HfNbGe2 (R-3m) by LDA (VWN) => DOS within ~0.2 eV of E$_F$ 0.583 states/eV per atom, average Fermi velocity 3.917 10⁵ m/s
hexagonal Ru$_7$Rh$_3$ (No. 187) by PBE => DOS within ~0.2 eV of E$_F$ 0.986 states/eV per atom